- a-InGaZnO₄ cooled at a rate of 3 × 10¹² K/s, Zn atom (bonded to 4 O; 3.51 Å from the defect) at an O vacancy holding one H (charge -1; as H on metal; the missing O was bonded to 2 In and 1 Zn; nearest metals Zn at 1.4 Å, Ga at 1.5 Å, In at 2.4 Å, Zn at 2.9 Å and Zn at 3.5 Å): r2SCAN (remark: such values missed their lab check; a learned potential made the glass; metals trap two of the electrons, and in HSE06 such forms are almost never as stable as charge +1) ⁶⁷Zn quadrupole coupling constant (C_Q) 32.9 MHz, EFG tensor asymmetry 0.46